At the HSE06-D3(BJ)//r2SCAN+rVV10 with a CCSD(T) cluster correction level, the etch step (*O)3Si(NH2) + HF(g) → (*O)3SiF + NH3(g) (HF replacing NH2) on (101) face of α-cristobalite SiO2 carrying 4.9 NH2 per nm² (1.63 nm² slab model) (remark: r2SCAN+rVV10 missed its lab check on barriers; the surface is metastable, as it has a lower form) shows an activation energy from the adsorbed state of 1.07 eV, an energy of the transition state with respect to the infinitely separated reactants of 0.49 eV and a reverse activation barrier with respect to the adsorbed final state of 1.54 eV.
At the HSE06-D3(BJ)//r2SCAN+rVV10 level, the reaction SbH3(g) → SbH2* + H* (dissociative adsorption) at the two atoms of one dimer (bare Ge and bare Ge) on bare germanium (001) wafer surface, 2×1 reconstructed (lateral cell area of 2.56 nm²) (remark: r2SCAN+rVV10 missed its lab check on barriers; a barrierless path may exist) shows an activation energy from the adsorbed state of 0.69 eV, an E_TS − E(separated reactants) of -0.33 eV and an E_a,rev of 1.77 eV.
At the rev-vdW-DF2//r2SCAN+rVV10 level, the reaction N-Zr(NMe2)3* + NH3 + NH3 → N-Zr(NH2)(NMe2)2* + HNMe2 + NH3 (co-reactant's ligand exchange; following N-H* + Zr(NMe2)4 → N-Zr(NMe2)3* + HNMe2; the grafted Zr is bonded to one NH and one NH2 of the surface) on β-Si3N4(0001) functionalized with 6.0 NH2 and 6.0 NH per square nanometer (lateral cell size 1.50 nm²) (remark: r2SCAN+rVV10 missed its lab check on barriers) shows an activation energy from the adsorbed state of 0.88 eV, a barrier height measured from the separated reactants of 0.02 eV, a reverse activation barrier E_a,r with respect to the adsorbed products of 0.63 eV and an overall barrier height including desorption, max(E_j − E_i) over all states i and later states j of 1.06 eV.
At the HSE06-D3(BJ)//r2SCAN+rVV10 with a ωB97M-V cluster correction level, the reaction O-H* + InMe3 → O-InMe2* + CH4 (first ligand exchange) on Si(111), with one OH on each top Si atom (1.15 nm² cell) (remark: r2SCAN+rVV10 missed its lab check on barriers) shows an activation energy from the adsorbed state of 0.78 eV, a barrier height measured from the separated reactants of -0.07 eV, a reverse activation barrier E_a,r with respect to the adsorbed products of 1.69 eV and an overall barrier height including desorption, max(E_j − E_i) over all states i and later states j of 0.78 eV.
At the r2SCAN+rVV10 level, the reaction AsH* → As* + H* (decomposition of an adsorbed fragment; the group's H moves to a surface Ge atom that is bonded to its site) bridging neighbouring atoms of two dimers in one row (Ge and Ge) on Ge/Si(001)-2×1 with its top layer made of Ge and nothing else adsorbed (lateral cell size 2.36 nm²) (remark: this method missed its lab check on barriers) shows an E_a of 0.95 eV and an E_a,rev of 0.68 eV.